Computed values

LDA predicts that CeHg [Pm-3m] has an electronic density of states near the Fermi level (within about 0.2 eV) of 5.536 states/eV per atom, a mean Fermi velocity ⟨v_F⟩ of 0.876 10⁵ m/s, a degree of spin polarisation around E_F of 74.85 % and a highest spin moment of any atom of 0.812 Bohr magnetons.